DFT results

[r²SCAN on r²SCAN+rVV10 geometries] SiO2(101) (α-cristobalite, single SiOH: 4.9 nm⁻²), adsorbed product of the step O-SiHMe(OEt)* + O3 → O-SiMe(OEt)(OOOH)* (earlier: SiHMe(OEt)2 binds at O-H and loses OEt as EtOH), surface coverage 0.61 nm⁻² (remark: the product may have lower forms): adsorbate-induced vacuum level shift relative to the adsorbate-free surface = -0.43 eV